First-principles data

Task: estimate the RS-DDH result for elemental fluorine (F) (R-3m, no. 166) (at 1.5 GPa).
Answer: calculated VBM–CBM gap 9.60 eV

Q: What does GW (G0W0 from r2SCAN) give for Be4HgS5 (R3m)?
A: The calculated VBM–CBM gap is 2.28 eV.

Task: estimate the HSE12s result for lead(II) titanate (PbTiO3) (R3m, no. 160) (on the lattice of PbHfO3).
Answer: calculated VBM–CBM gap 4.17 eV

Task: estimate the LDA result for CdSb2 (Pna21).
Answer: calculated VBM–CBM gap 0.61 eV